{"formula": "diamond-cubic germanium", "case": "Sb_Ge-P_Ge associate, lowest formation energy configuration for each q", "xc": "DD-r2SCAN", "remark": "the pair may not be bound", "isotropic principal value of the elastic dipole (positive if it expands the crystal) (charge +2, Fermi level at the valence band top) [eV]": 5.2}
{"formula": "Ge at the Σ3 (111)[1-10] symmetric tilt grain boundary in fcc Rh", "case": "substituting for Rh 2.2 Å from the boundary plane, one solute atom per 0.75 nm²", "xc": "DFT-r2SCAN", "remark": "this method missed its lab check", "segregation energy from a substitutional site in bulk Rh (negative if bound) [eV]": -0.06}
{"formula": "an extra Rh atom in amorphous SiO2 of low density", "case": "charge +2, Fermi level at mid-gap, mean over cells' lowest sites", "xc": "PBEsol on r2SCAN geometries", "remark": "not checked against measurements; the glass is a bond-switching model", "solution energy (against bulk Rh) [eV]": 6.98, "solution energy (against a free Rh atom) [eV]": 0.31}
{"formula": "fluorinated bixbyite Y2O3(111), with 3.1 F per nm²", "case": "ligand transfer F* + AlCl(CH3)2 → CH3* + AlFCl(CH3), which hands CH3 to a top Y atom (originally bonded to 3 O and 3 F), 1.94 nm² cell", "xc": "ωB97M-V//r2SCAN+rVV10", "remark": "r2SCAN+rVV10 missed its lab check on barriers; no saddle was found; the ligand ends on another atom; the reagent may bind far more strongly at the surface's O", "activation barrier (from the adsorbed state) [eV]": 3.19}
{"formula": "amorphous In-Ga-Zn oxide (In:Ga:Zn = 2:1:3)", "case": "Zn atom (bonded to 4 O at 1.93 to 2.16 Å), defect-free, quenched sample 4", "xc": "HSE06 on r2SCAN geometries", "remark": "such values missed their lab check; a learned potential made the glass", "quadrupole coupling C_Q of ⁶⁷Zn [MHz]": 22.6}
{"formula": "P21/c-phase Hf₀.₅Zr₀.₅O₂ doped with strontium (3.12% of cations), with oxygen vacancies on 1.56% of oxygen sites for charge compensation and on another 1.56% without compensation", "case": "zero stress, one Zr₁₆Hf₁₅SrO₆₂ special quasirandom structure (SQS)", "xc": "r2SCAN+rVV10", "remark": "not checked against measurements", "energy relative to the polar Pca21 phase [meV per formula unit]": -22.3}
{"formula": "low quartz (silicon dioxide)", "case": "S_O-Ga_Si associate, charge +1, C1 symmetry, atom: the defect's S, with 1 O, 1 Si and 1 Ga as neighbours", "xc": "DFT-r2SCAN", "single-atom (Einstein) wavenumber (stiffest axis, with all other atoms held) [cm-1]": 483, "single-atom (Einstein) wavenumber (middle axis, with all other atoms held) [cm-1]": 353, "single-atom (Einstein) wavenumber (softest axis, with all other atoms held) [cm-1]": 303}
{"formula": "oxygen vacancy close to the interface between amorphous Al₂O₃ and (2̄01) β-Ga₂O₃", "case": "d_int = 3.1 Å (in a-Al₂O₃, from interface #1)", "xc": "DFT-HSE06", "remark": "one site in one model; one charge is only metastable; this method missed its lab check", "transition level above valence band of β-Ga2O3 (+1/0) [eV]": 4.30}
{"formula": "cubic gallium(III) phosphide", "case": "Si_Ga-Si_Ga associate, charge +1, C2v symmetry, local vibrational mode: the 3rd highest of 6, shared by the defect's Si and Si", "xc": "DFT-r2SCAN", "share of the mode's kinetic energy (on one of the defect's two Si)": 0.28, "share of the mode's kinetic energy (on the other of the defect's two Si)": 0.27, "share of the mode's kinetic energy (on a P 2.28 Å from the defect's Si, the highest in share of 4 such)": 0.08, "share of the mode's kinetic energy (on a P 2.28 Å from the defect's Si, the 2nd highest in share of 4 such)": 0.08, "share of the mode's kinetic energy (on a P 2.32 Å from the defect's Si)": 0.06, "share of the mode's kinetic energy (on a P 2.29 Å from the defect's Si, the higher in share of 2 such)": 0.05}
{"formula": "hydroxylated monoclinic ZrO2(-111), with 4.5 bridging OH per nm²", "case": "N atom (in C16H41HfN4; bonded to H, 2 C and Hf; donating an H bond to O) of reacted Hf(NEt2)4 (turned into C16H41HfN4 (with H from the slab, on O)), coverage 0.56 per nm²", "xc": "PBEsol ΔSCF on r2SCAN+rVV10 geometries", "remark": "its lab check passed, but had no case like this; other products may be lower", "core-level N 1s binding energy (from the vacuum level of the adsorbate-free surface, calibrated to one measured line) [eV]": 404.07}
{"formula": "wurtzite-structure Zn₀.₆₇Mg₀.₃₃O with 12.5% cation-site occupancy by scandium and 6.25% charge-compensating metal-site vacancies", "case": "stress-free, Zn₂₃Mg₁₆Sc₆O₄₈ SQS supercell, one configuration, monodomain", "xc": "DFT (LDA)", "remark": "the same calculation in r2SCAN+rVV10 missed its lab check; functionals disagree widely", "piezoelectric constant d33,f of a clamped film (along c) [pm/V]": 42.26}
{"formula": "amorphous indium zinc oxide with an atomic In:Zn ratio of 1:5", "case": "O atom (bonded to 1 In and 3 Zn; 3.19 Å from the defect) at an O vacancy (charge 0; the missing O was bonded to 1 In and 3 Zn; nearest metals Zn at 1.5 Å, Zn at 2.0 Å, Zn at 2.4 Å, In at 2.5 Å and Zn at 3.1 Å)", "xc": "DFT-r2SCAN", "remark": "such values missed their lab check; a learned potential made the glass", "quadrupole coupling C_Q of ¹⁷O [MHz]": 1.60, "field-gradient asymmetry η": 0.50}
{"formula": "metal-ferroelectric-metal stack of (111)-oriented Pca2_1 Hf₀.₅Zr₀.₅O₂ and Rh(111) electrodes at zero bias", "case": "6 cation planes thick, ordered alloy, fcc Rh strained to fit the film, abrupt single-domain model, polarization counted from cubic fluorite, polarized from bottom to top, with one O vacancy just above cation plane 1 from the bottom (by its place in the cubic fluorite), on a site that is threefold in the bulk, one per 45 Å², neutral cell, planes counted from the interface that the polarization points away from", "xc": "r2SCAN+rVV10", "remark": "not checked against measurements; the vacancy moved to another sort of site, and these values are for that one", "density of states at the Fermi level in cation plane 1 [per eV per cation]": 0.068, "density of states at the Fermi level in cation plane 2 [per eV per cation]": 0.0038, "density of states at the Fermi level in cation plane 3 [per eV per cation]": 0.00019, "density of states at the Fermi level in cation plane 4 [per eV per cation]": 0.00024, "density of states at the Fermi level in cation plane 5 [per eV per cation]": 0.0044, "density of states at the Fermi level in cation plane 6 [per eV per cation]": 0.080}
{"formula": "aqueous-phase [V(H₂PO₄)(H₂O)₅]2+", "case": "octahedral, triplet, ligand bound by 1 phosphoryl O, protonated at phosphoryl O ×2; ligand, in any protonation state: phosphate", "xc": "ωB97M-V/SMD//B3LYP-D4 with 12 explicit outer waters", "total intrinsic atomic orbital charge on the outer waters [e]": 0.80}
{"formula": "aqueous conversion of [Pb(C2H7O7P2)(H2O)4]⁺ (distorted pentagonal pyramidal, singlet, ligand bound by 2 phosphoryl O, protonated at alcohol O and phosphoryl O ×3) to [Pb(C2H7O7P2)(H2O)2]⁺ (seesaw, singlet, ligand bound by 2 phosphoryl O, protonated at alcohol O and phosphoryl O ×3)", "case": "balanced by liquid water; ligand, in any protonation state: 1-hydroxyethane-1,1-diphosphonate", "xc": "ωB97M-V/SMD//B3LYP-D4 with no outer waters", "remark": "not checked against measurements", "standard Gibbs energy change at 25 °C [kJ/mol]": -10.6}
{"formula": "interstitial H near the HfO₂/In-terminated InP(001) interface", "case": "0.5 Å into the amorphous HfO2 from interface 2, the lower cation-terminated (001) face of InP against HfO2, bonded to 1 H at charge +1, bonded to 1 Hf + 1 In at charge -1", "xc": "TASK", "remark": "one site in one model; one charge is only metastable; the defect moves or rebonds away from this site; a charge may be bound only by the small cell; the same calculation in HSE06 missed its lab check", "transition level above valence band of InP (+1/0) [eV]": 1.92, "transition level above valence band of InP (0/-1) [eV]": 1.79}
{"formula": "amorphous In-Zn oxide (In:Zn = 1:1)", "case": "O atom (bonded to 3 In and 1 Zn at 2.15 to 2.20 Å), defect-free, quenched sample 6", "xc": "HSE06 on r2SCAN geometries", "remark": "such values missed their lab check; a learned potential made the glass; the sign means little, as η is near 1", "quadrupole coupling C_Q of ¹⁷O [MHz]": -3.66}
{"formula": "Ga on Cu's site in amorphous Cu50Zr50", "case": "mean over sites", "xc": "PBEsol on r2SCAN geometries", "remark": "not checked against measurements; a learned potential made the glass; only 1 site gave a value; sites were chosen for an easy hop of the host's atom", "binding energy to a neighbouring Cu vacancy (positive if they attract) [eV]": -0.01}
{"formula": "the reaction NH3* → NH2* + H* on Ir(111) precovered with 2.5 Me-amd per nm²", "case": "1.61 nm² cell, Me-amd: N,N'-dimethylacetamidinate", "xc": "RPBE//rev-vdW-DF2", "activation barrier from the adsorbed reactant [eV]": 1.11, "reverse activation barrier from the separately adsorbed products [eV]": 0.91}
{"formula": "a-InGaZnO₄ surface at a coverage of 6.9 OH/nm²", "case": "band of the rock of SiH3 bonded to O (2 modes per cell) at the reacting site before the step O-H* + O-SiH3* → (O)2SiH2* + H2 (earlier: SiH3(NiPr2) binds at O-H and loses NiPr2 as HNiPr2), slab model with a cell area of 1.2 nm²", "xc": "DFT-PBEsol", "remark": "not checked against measurements; one small patch, and a learned potential made the glass", "infrared intensity (per cell, field normal to the surface) [km/mol]": 29}
{"formula": "Si₃H₈* dissociation to SiH₃SiH₂SiH₂* + H* over Br-precovered (8.8 nm⁻²), Si-terminated C54-TiSi₂(111)", "case": "periodic surface cell of 1.36 square nanometres", "xc": "harmonic transition-state theory on r2SCAN+rVV10//rev-vdW-DF2", "remark": "the same calculation in rev-vdW-DF2 missed its lab check on clean surfaces' barriers; the surface itself rearranges; the layer rearranges into a lower form than its reference; it may split as it lands; the layer has a lower arrangement that the search missed; counts from the reactant's rearranged layer; the top may be too high, as its layer is in a higher form than the reactant's; the search may have missed a lower arrangement of the layer; may include a further rebuilding of the surface; the layer is metastable", "log10 of the forward rate constant in s⁻¹ (200 °C)": -12.8, "log10 of the forward rate constant in s⁻¹ (300 °C)": -8.5, "log10 of the forward rate constant in s⁻¹ (400 °C)": -5.5}
{"formula": "gaseous InH(OH)2", "case": "name: hydridodihydroxoindium", "xc": "G0W0@ωB97X-D3(BJ)//ωB97X-D3(BJ)", "remark": "not checked against measurements", "binding energy of occupied level 8 (counted from the highest, with levels of like energy grouped) [eV]": 25.3, "binding energy of occupied level 9 (counted from the highest, with levels of like energy grouped) [eV]": 30.0}
{"formula": "dissociation step *CHCCHCHCHC → *CHCCH + *CHCHC on the (100) facet of TiN terminated by both N and Ti", "xc": "optB88-vdW//rev-vdW-DF2", "remark": "not checked against measurements", "reaction energy (each species adsorbed separately) [eV]": 1.04}
{"formula": "the gas-phase addition MoO2Cl2 + GeH4 → Mo(GeH3O)(OH)Cl2", "xc": "transition-state theory with Eckart tunneling on PW6B95-D3(BJ)//ωB97X-D3(BJ)", "remark": "not checked against measurements; needs a change of spin, so may be far slower; may be far slower at low pressure; a path in another spin may be far faster", "log10 of the rate constant in cm³ molecule⁻¹ s⁻¹ (100 °C, singlet path, high-pressure limit)": -35.7, "log10 of the rate constant in cm³ molecule⁻¹ s⁻¹ (200 °C, singlet path, high-pressure limit)": -31.0, "log10 of the rate constant in cm³ molecule⁻¹ s⁻¹ (300 °C, singlet path, high-pressure limit)": -27.9, "log10 of the rate constant in cm³ molecule⁻¹ s⁻¹ (400 °C, singlet path, high-pressure limit)": -25.7}
{"formula": "the aqueous equilibrium [Ge(OH)5]⁻ + C2H4O3 ⇌ [Ge(C2H2O3)(OH)3]⁻ + 2 H2O", "case": "ligand, in any protonation state: glycolate", "xc": "ωB97M-V/C-PCM//B3LYP-D4 with no outer waters", "remark": "not checked against measurements, and ωB97M-V/SMD's mean absolute error on binding constants is 9.3 log units", "log10 of the equilibrium constant at 25 °C": 12.7}
{"formula": "HZO", "sg": "Pc", "case": "W_Hf-Al_Hf associate, polar orthorhombic phase, Hf and Zr in alternate (001) planes, charge 0, spin 1/2, about C1 symmetry, nucleus: O with 1 W at 2.04 Å, 2 Zr at 2.15 to 2.34 Å and 1 Hf at 2.31 Å, 2.04 Å from the atom with the most spin", "xc": "r2SCAN on HSE06 geometries", "remark": "in a test radical the isotropic part was over 25% off the all-electron value", "isotropic ¹⁷O hyperfine coupling a [MHz]": -3.91, "axial ¹⁷O hyperfine coupling b (A∥ = a + 2b) [MHz]": -4.96}
{"formula": "amorphous Ga-Zn oxide (Ga:Zn = 5:1)", "case": "Zn atom (bonded to 5 O at 1.95 to 2.49 Å), defect-free, quenched sample 8", "xc": "DFT-r2SCAN", "remark": "such values missed their lab check; a learned potential made the glass; the sign means little, as η is near 1", "quadrupole coupling C_Q of ⁶⁷Zn [MHz]": 17.4, "field-gradient asymmetry η": 0.95}
{"formula": "near-interfacial O_i defect in the SiO₂-on-Si(001) structure (model #2)", "case": "5.7 Å deep in a-SiO₂ from interface 2, 1 O + 1 Si bonded in charge state 0, 2 Si bonded in charge state -2", "xc": "DFT-HSE06", "remark": "one site in one model; a metastable level; this method missed its lab check", "transition level above valence band of amorphous SiO2 (-1/-2) [eV]": 4.12, "transition level below conduction band of amorphous SiO2 (-1/-2) [eV]": 3.36}
{"formula": "the gas-phase protolysis Ti(CH3)Cl3 + (CH3)2NNH2 → Ti(CH3N(CH3)NH)Cl3 + CH4", "xc": "transition-state theory with Eckart tunneling on CCSD(T)//ωB97X-D3(BJ)", "remark": "the same calculation in ωB97M-V missed its lab check on rates; its basis overbinds saddles with such heavy atoms, so the barrier is probably too low", "log10 of the rate constant in cm³ molecule⁻¹ s⁻¹ (100 °C, high-pressure limit)": -20.0, "log10 of the rate constant in cm³ molecule⁻¹ s⁻¹ (200 °C, high-pressure limit)": -19.2, "log10 of the rate constant in cm³ molecule⁻¹ s⁻¹ (300 °C, high-pressure limit)": -18.6, "log10 of the rate constant in cm³ molecule⁻¹ s⁻¹ (400 °C, high-pressure limit)": -18.2}
{"formula": "gas-phase ligand exchange CrO2Cl2 + Al(N(CH3)2)3 → CrO2(N(CH3)2)Cl + Al(N(CH3)2)2Cl", "xc": "transition-state theory with Eckart tunneling on ωB97M-V//ωB97X-D3(BJ)", "remark": "not checked against measurements; part of the path wasn't followed, so the barrier may be higher; overstated, as the saddle lies below the reactants", "log10 of the rate constant in cm³ molecule⁻¹ s⁻¹ (100 °C, high-pressure limit)": -12.6, "log10 of the rate constant in cm³ molecule⁻¹ s⁻¹ (200 °C, high-pressure limit)": -13.2, "log10 of the rate constant in cm³ molecule⁻¹ s⁻¹ (300 °C, high-pressure limit)": -13.6, "log10 of the rate constant in cm³ molecule⁻¹ s⁻¹ (400 °C, high-pressure limit)": -13.8}
{"formula": "crystalline LaCl₃", "sg": "P63/m", "case": "etch reaction LaCl3(s) + dmpe(g) → LaCl3(dmpe)(g) (dmpe = 1,2-bis(dimethylphosphino)ethane)", "xc": "HSE06-D3(BJ)//r2SCAN+rVV10", "remark": "only r2SCAN+rVV10 has a lab check's verdict", "overall reaction energy per atom removed [eV]": 1.55}
{"formula": "gallium antimonide", "sg": "F4̄3m", "case": "primary Ga recoil, 11.9 eV transferred to an atom coordinated to 4 Sb, single event, 144 atoms per cell, 0 K, initial momentum along [1 1 0.17], 28° off the direction to a bonded atom, Ga lying 4.3 Å downrange at a lateral offset of 0.5 Å", "xc": "r2SCAN molecular dynamics", "potential energy over the perfect crystal's (at 6.95 fs) [eV]": 0.73, "potential energy over the perfect crystal's (at 8.97 fs) [eV]": 1.26, "potential energy over the perfect crystal's (at 13.2 fs) [eV]": 2.82, "potential energy over the perfect crystal's (at 17.86 fs) [eV]": 4.71, "potential energy over the perfect crystal's (at 26.37 fs) [eV]": 4.87, "potential energy over the perfect crystal's (at 38.72 fs) [eV]": 2.66}